Simulation summary

## hydroxylated α-cristobalite SiO2(101) with 4.9 single silanols per nm², reaction O-HfCl(OH)2* + H2O → O-Hf(OH)3* + HCl (co-reactant's ligand exchange; following O-H* + HfCl4 → O-HfCl3* + HCl and then O-HfCl3* + H2O → O-HfCl2(OH)* + HCl and then O-HfCl2(OH)* + H2O → O-HfCl(OH)2* + HCl; the grafted Hf is bonded to one O and one OH of the surface), 1.63 nm² surface cell
HSE06-D3(BJ)//r2SCAN+rVV10 results
remark: r2SCAN+rVV10 missed its lab check on barriers; the saddle may be that of another motion
activation barrier (from the adsorbed state): 0.85 eV
transition-state energy (relative to the separated reactants): 0.15 eV
reverse barrier (from the adsorbed products): 0.10 eV
overall barrier (largest rise from any state to a later one, desorption included): 1.14 eV

## H-covered Si(001)-2×1, strained by +1.5% in its plane, reaction SiH4(g) + H* → SiH3* + H2(g) (exchange with a surface group; the molecule's Si atom gives one of its own H atoms to the leaving group, and takes the surface's) at a surface Si atom, 2.44 nm² cell
ωB97M-V//r2SCAN+rVV10 with a CCSD(T) cluster correction results
remark: not checked against measurements
activation barrier (from the adsorbed state): 2.64 eV
transition-state energy (relative to the separated reactants): 2.37 eV
reverse barrier (from the adsorbed products): 2.54 eV
overall barrier (largest rise from any state to a later one, desorption included): 2.64 eV

## 2×1 reconstruction of the clean Si(001) surface, reaction SiHCl(g) → SiHCl* (addition to dangling bonds; the Si atom bridges the two sites) at neighbouring atoms of two dimers in one row (bare Ge and bare Ge), 2.36 nm² surface cell
r2SCAN+rVV10 results
remark: this method missed its lab check on barriers; a state with two lone dangling bonds may have a lower, spin-polarized form; no saddle was found
activation barrier (from the start of the path): 0.00 eV

## hydroxylated monoclinic HfO2(-111) with 2.3 terminal and 2.3 bridging OH/nm², reaction O-H* + Hf(OiPr)4 → O-Hf(OiPr)3* + iPrOH (first ligand exchange), 1.31 nm² surface cell
ωB97M-V//r2SCAN+rVV10 results
remark: r2SCAN+rVV10 missed its lab check on barriers
activation barrier (from the adsorbed state): 0.74 eV
transition-state energy (relative to the separated reactants): -3.64 eV
reverse barrier (from the adsorbed products): 0.13 eV
overall barrier (largest rise from any state to a later one, desorption included): 0.99 eV

## β-Si3N4(0001) with a mixed termination of 6.0 NH and 6.0 F per nm², etch step (*N)2(*NH)SiF + HF(g) + H2O(g) → (*N)2SiF2···*NH2 + H2O(g) (HF adding across the Si-N back bond (to *NH), with H2O as the proton's relay), 1.50 nm² surface cell
HSE06-D3(BJ)//r2SCAN+rVV10 results
remark: r2SCAN+rVV10 missed its lab check on barriers
activation barrier (from the adsorbed state): 1.47 eV
transition-state energy (relative to the separated reactants): 0.56 eV
reverse barrier (from the adsorbed products): 0.50 eV